MgTi2Au (space group P21) by r2SCAN meta-GGA => total magnetic moment per atom 0.01 μB per atom
CdMn3S4 (space group P-43m) by r2SCAN meta-GGA => total magnetic moment per atom 0.00 μB per atom
NaSrAuHgAs2 (space group Pmma) by r2SCAN+rVV10 => volume 24.5 Å^3/atom
Pt2WO5 (space group C2/m) by r2SCAN meta-GGA => enthalpy of formation -1.20 eV atom⁻¹
V2RuSi6 (space group Fddd) by r2SCAN meta-GGA => enthalpy of formation -0.45 eV atom⁻¹
Mg3Cd2O5 (space group P4/nmm) by r2SCAN meta-GGA => volume 11.0 Å^3/atom
Ba9TiTa8O27 (space group P4/mmm) by r2SCAN meta-GGA => volume 13.6 Å^3/atom
MnInO(AsO4) (space group Pnnm) by r2SCAN+U+rVV10 => volume 14.7 Å^3/atom